Q: What does DFT (r2SCAN) give for Cr (Im-3m)?
A: The a is 2.819 Å, the crystallographic density D$_x$ is 7.708 g/cc, the ⟨d$_{NN}$⟩ is 2.441 Å and the average distance from Cr to its 8 nearest neighbors is 2.441 Å.
When it is measured, a = 2.885 Å (293 K, X-ray diffraction) and the density is 7.19 g/cm³ (bcc, 293 K).

Q: What does hybrid DFT (HSE06) give for indium digermanate (In$_2$Ge$_2$O$_7$) (Fd$\bar{3}$m)?
A: The a is 9.718 Å, the crystallographic density D$_x$ is 7.047 g/cc, the ⟨d$_{NN}$⟩ is 1.942 Å and the average distance from In to its 2 nearest neighbors is 2.104 Å.

Task: estimate the r²SCAN+D3(BJ) result for 1T-HfS2 (P-3m1) (+1.2% uniaxial strain along [1-100]).
Answer: a 3.651 Å, lattice constant c 5.852 Å, crystallographic density D$_x$ 6.008 g/cc, ⟨d$_{NN}$⟩ 2.535 Å, smallest first-neighbour distance of hafnium 2.535 Å and longest center-to-vertex distance in the Hf coordination polyhedron 2.545 Å
Experiment gives unstrained HfS2 (hexagonal, P-3m1) a = 3.64, c = 5.84 Å and a density of 6.03 g/cm³ (theoretical density).

Task: estimate the DFT (r2SCAN) result for Co$_2$HfGa (P4/mmm) (ε$_{biax}$ = -3% in the (001) plane).
Answer: a 3.909 Å, lattice constant c 3.406 Å, crystallographic density D$_x$ 11.68 g/cc, ⟨d$_{NN}$⟩ 2.592 Å, smallest first-neighbour distance of gallium 2.592 Å and longest center-to-vertex distance in the Ga coordination polyhedron 2.764 Å